First-principles data

HSE06-D3(BJ)//r2SCAN+rVV10 gives the reaction O-H* + HfCl4 → O-HfCl3* + HCl at a full inhibitor layer of 1,2,4-triazole (bound by triazole + OH* → C2H2N3* + H2O; 4.2 per nm²) on amorphous HfO2 with 6.7 OH per nm² (1.19 nm² cell) (remark: not checked against measurements; one patch of a glass that a learned potential made) a reaction energy from the separated reactants to the separated products of 0.90 eV.